First-principles data

Within r²SCAN+rVV10, Ba6Rh2As (C2/m) is found to have an elastic constant (C44) of 4.7 GPa, an elastic constant (C55) of 12.2 GPa, an elastic constant (C66) of 23.2 GPa, an elastic constant (C15) of -3.7 GPa, an elastic constant (C25) of -6.0 GPa and an elastic constant (C35) of 10.0 GPa.

BiLa4PS2 (#10) was studied in r²SCAN+rVV10, where its elastic constant (C44) equals 59.0 GPa, its elastic constant (C55) equals 57.9 GPa, its elastic constant (C66) equals 44.0 GPa, its elastic constant (C15) equals -24.5 GPa, its elastic constant (C25) equals 22.2 GPa and its elastic constant (C35) equals 0.8 GPa.

Within r²SCAN+rVV10, LaY4Te5 (Immm) is found to have an elastic constant (C11) of 101 GPa, an elastic constant (C12) of 15.6 GPa, an elastic constant (C13) of 82.3 GPa, an elastic constant (C22) of 169 GPa, an elastic constant (C23) of 15.7 GPa and an elastic constant (C33) of 104 GPa.

Within r²SCAN+rVV10, La3PS6 (Cmc21) is found to have an elastic constant (C11) of 91.8 GPa, an elastic constant (C12) of 37.2 GPa, an elastic constant (C13) of 28.5 GPa, an elastic constant (C22) of 81.5 GPa, an elastic constant (C23) of 26.6 GPa and an elastic constant (C33) of 74.6 GPa.

GeIrSe4 (#12) was studied in r²SCAN+rVV10, where its elastic constant (C46) equals -11.2 GPa.

Ag2ZrSe2S (C2/m) was studied in r2SCAN (remark: elastically unstable), where its elastic constant (C44) equals 2.8 GPa, its elastic constant (C55) equals 26.1 GPa, its elastic constant (C66) equals 1.7 GPa, its elastic constant (C15) equals 12.5 GPa, its elastic constant (C25) equals 10.5 GPa and its elastic constant (C35) equals 15.4 GPa.

Within r2SCAN, Nb2CoS4 (#58) is found to have an elastic constant (C11) of 219 GPa, an elastic constant (C12) of 45.3 GPa, an elastic constant (C13) of 66.4 GPa, an elastic constant (C22) of 158 GPa, an elastic constant (C23) of 50.6 GPa and an elastic constant (C33) of 223 GPa.

Within r2SCAN, MgBa4Si2N6 (#70) is found to have an elastic constant (C44) of 20.2 GPa, an elastic constant (C55) of 17.1 GPa and an elastic constant (C66) of 21.2 GPa.

Within r2SCAN, Pb3Y (#221) (remark: elastically unstable) is found to have an elastic constant (C11) of 52.4 GPa, an elastic constant (C12) of 56.0 GPa and an elastic constant (C44) of 18.9 GPa.

Within r2SCAN, Mg2Pt3Au3 (Pmmm) is found to have an elastic constant (C44) of 88.7 GPa, an elastic constant (C55) of 83.9 GPa and an elastic constant (C66) of 74.0 GPa.

Within r²SCAN+rVV10, C9H16B9NO (#2) is found to have an elastic constant (C11) of 20.6 GPa, an elastic constant (C12) of 7.1 GPa, an elastic constant (C13) of 9.6 GPa, an elastic constant (C22) of 19.3 GPa, an elastic constant (C23) of 5.2 GPa and an elastic constant (C33) of 25.1 GPa.

Within r2SCAN, Ca3Au4Zn4 (Immm) is found to have an elastic constant (C44) of 17.4 GPa, an elastic constant (C55) of 18.1 GPa and an elastic constant (C66) of 42.0 GPa.

Within r²SCAN+U, bonshtedtite (sodium iron carbonophosphate) is found to have an elastic constant (C11) of 107 GPa, an elastic constant (C12) of 28.1 GPa, an elastic constant (C13) of 49.0 GPa, an elastic constant (C22) of 140 GPa, an elastic constant (C23) of 57.9 GPa and an elastic constant (C33) of 154 GPa.

MgP4 (magnesium tetraphosphide) (#14) was studied in r2SCAN, where its elastic constant (C46) equals -1.9 GPa.

NiGeSbO6 (#163) was studied in r²SCAN+U, where its elastic constant (C11) equals 329 GPa, its elastic constant (C12) equals 144 GPa, its elastic constant (C13) equals 94.5 GPa, its elastic constant (C33) equals 199 GPa, its elastic constant (C44) equals 74.8 GPa and its elastic constant (C15) equals -9.3 GPa.

Within r2SCAN, Pd2Ni3Fe3 (#47) is found to have an elastic constant (C11) of 250 GPa, an elastic constant (C12) of 153 GPa, an elastic constant (C13) of 159 GPa, an elastic constant (C22) of 278 GPa, an elastic constant (C23) of 152 GPa and an elastic constant (C33) of 242 GPa.